{"formula": "antifluorite Mg2Sn", "sg": "Fm-3m", "xc": "DFT-HSE06", "calculated bandgap energy [eV]": 0.2, "expt.": "band gap 0.35 eV (antifluorite)"}
{"formula": "B4N3P", "sg": "P3m1, trigonal", "xc": "PET-OMat-S (machine-learned potential)", "minimum optical phonon frequency ω_min at the Γ point (imaginary modes negative) [cm⁻¹]": 215.2}
{"formula": "Al3As6GaIn3Sb", "sg": "Cm, monoclinic", "xc": "DFT-r2SCAN", "mean nearest-neighbour (NN) distance of gallium for a coordination number of 4 [Å]": 2.527, "mean nearest-neighbour (NN) distance of aluminum for a coordination number of 4 [Å]": 2.487}
{"formula": "Mg2V4CN", "sg": "P-3m1", "xc": "DFT-PBEsol", "elastic stiffness constant C33 [GPa]": 231.1, "elastic stiffness constant C44 [GPa]": 78.71, "Hill-averaged Poisson ratio": 0.201, "aggregate compressional wave velocity V_P [km/s]": 7.584, "v_t (polycrystal) [km/s]": 4.639, "θ_D from the mean sound velocity [K]": 651.8}
{"formula": "In2SbTe", "sg": "P4/mmm, tetragonal", "xc": "DFT-HSE06", "V/N [Å3/atom]": 29}
{"formula": "Cs2ZnSiTe4", "sg": "I-42m", "xc": "r²SCAN+SOC", "CBM effective mass [m₀]": 0.45}
{"formula": "GeNi2SiTi2", "sg": "R3m, rhombohedral", "xc": "DFT-PBEsol", "remark": "without LO-TO splitting", "highest phonon wavenumber at q = 0 (without LO–TO splitting) [cm⁻¹]": 347}
{"formula": "BaCuInZn", "sg": "R3m, rhombohedral", "xc": "DFT-r2SCAN", "basal-plane resistivity due to electron-phonon scattering at 300 K [μΩ-cm]": 30.66, "ρ_ph(300 K) along c [μΩ-cm]": 102.2, "e-ph coupling constant": 0.772, "mean free path of electrons at 300 K [nm]": 5.244}